| compound | symmetry | system | method | E<sub>vac</sub> − E<sub>VBM</sub> [eV] |
|---|---|---|---|---|
| Ni<sub>6</sub>Co<sub>2</sub>O<sub>9</sub> | P-31m | (2-1-12) facet | r2SCAN | 4.92 |